Computed values

## clean 2×1-reconstructed Si(001) surface, band of the bend of SiH bonded to three Si (2 modes per cell) at the reacting site after the step Ge2H6(g) → Ge2H5* + H* (at neighbouring atoms of two dimers in one row (bare Si and bare Si)), in-plane cell area of 2.4 nm²
r2SCAN+rVV10 results
remark: the product may have lower forms
min. harmonic freq. in the band: 621 cm⁻¹
harmonic frequency ω of the band's highest-frequency mode: 636 cm⁻¹

## hydroxylated α-Al2O3(1-102) surface with 4.1 terminal and 4.1 bridging OH groups per nm², band of the Al-O stretch of OH bonded to Al (mixed with the motion of the slab's own bonds; 5 modes per cell), in-plane cell area of 1.2 nm²
r2SCAN+rVV10 results
remark: such values missed their lab check in r2SCAN+rVV10
min. harmonic freq. in the band: 673 cm⁻¹
harmonic frequency ω of the band's highest-frequency mode: 686 cm⁻¹

## NH2/H-terminated GaN(10-10) (one NH2 on each surface Ga, one H on each surface N), band of the scissor of NH2 bonded to Ga (6 modes per cell), in-plane cell area of 1.0 nm²
r2SCAN+rVV10 results
min. harmonic freq. in the band: 1554 cm⁻¹
harmonic frequency ω of the band's highest-frequency mode: 1599 cm⁻¹

## otherwise H-covered Ge(110), band of the Ge-H stretch of GeH bonded to three Ge (2 modes per cell) at the reacting site after the step GeH4(g) → GeH3* + H* (at two bonded surface atoms (bare Ge and bare Ge)), 1.4 nm² cell
r2SCAN+rVV10 results
remark: the product may have lower forms
min. harmonic freq. in the band: 2039 cm⁻¹
harmonic frequency ω of the band's highest-frequency mode: 2044 cm⁻¹

## β-Si3N4(0001) with 6.0 Si-H and 6.0 NH per nm², band of the antisymmetric Si-N stretch of NH bonded to two Si (mixed with the bend of SiH bonded to three N; bend of NH bonded to two Si; 9 modes per cell), in-plane cell area of 1.5 nm²
r2SCAN+rVV10 results
remark: such values missed their lab check in r2SCAN+rVV10
min. harmonic freq. in the band: 902 cm⁻¹
harmonic frequency ω of the band's highest-frequency mode: 943 cm⁻¹

## amorphous SiO2 with 4.1 OH/nm², band of the O-H stretch of OH bonded to Si (2 modes per cell) at the reacting site before the step O-H* + SiH3(NiPr2) → O-SiH3* + HNiPr2, in-plane cell area of 1.5 nm²
r2SCAN+rVV10 results
remark: such values missed their lab check in r2SCAN+rVV10; one small patch, and a learned potential made the glass
min. harmonic freq. in the band: 3844 cm⁻¹
harmonic frequency ω of the band's highest-frequency mode: 3851 cm⁻¹
harmonic vibrational wavenumber for light polarised along the surface normal: 3850 cm⁻¹
harmonic frequency ω as probed by a surface-parallel IR field: 3845 cm⁻¹

## clean (-111) surface of HfO2 in the monoclinic phase, band of the antisymmetric deformation of CH3 bonded to N (mixed with the umbrella of CH3 bonded to N; the higher in wavenumber of 2 such; 2 modes per cell) at the reacting site after the step SiMe3(NMe2) → SiMe3* + NMe2*, in-plane cell area of 1.3 nm²
r2SCAN+rVV10 results
remark: such values missed their lab check in r2SCAN+rVV10; the product may have lower forms
min. harmonic freq. in the band: 1509 cm⁻¹
harmonic frequency ω of the band's highest-frequency mode: 1538 cm⁻¹
harmonic vibrational wavenumber for light polarised along the surface normal: 1529 cm⁻¹
harmonic frequency ω as probed by a surface-parallel IR field: 1524 cm⁻¹

## Co(0001), with a full layer of H in fcc hollows, band of the up-and-down vibration of H bonded to three Co (mixed with the in-plane vibration of H bonded to three Co; 16 modes per cell), 0.8 nm² cell
r2SCAN+rVV10 results
remark: such values missed their lab check in r2SCAN+rVV10
min. harmonic freq. in the band: 1112 cm⁻¹
harmonic frequency ω of the band's highest-frequency mode: 1187 cm⁻¹

## H-passivated 4H-SiC(0001) with one H per top-layer Si atom, band of the bend of SiH bonded to three C (8 modes per cell) at the reacting site before the step Si-H* + SiMe3(NMe2) → Si-SiMe3* + HNMe2, in-plane cell area of 1.0 nm²
r2SCAN+rVV10 results
min. harmonic freq. in the band: 776 cm⁻¹
harmonic frequency ω of the band's highest-frequency mode: 808 cm⁻¹

## amorphous Si2N2O with 1.7 NH2, 3.4 OH and 3.4 NH per nm², band of the antisymmetric Si-N stretch of NH bonded to two Si (mixed with the Si-O stretch of OH bonded to Si; 2 modes per cell), 1.2 nm² cell
r2SCAN+rVV10 results
remark: such values missed their lab check in r2SCAN+rVV10; one small patch, and a learned potential made the glass
min. harmonic freq. in the band: 903 cm⁻¹
harmonic frequency ω of the band's highest-frequency mode: 923 cm⁻¹